First-principles data

KTlBr2 (11-20) surface (P-3m1, No. 164), 4.5 Å thin film; DFT (PBEsol); γ_surf: 0.2 J/m^2
MgSiO3 (C2/m), (100) surface, 10.3 Å film; MACE-MPA-0 (machine-learned potential); γ_surf: 0.9 J/m^2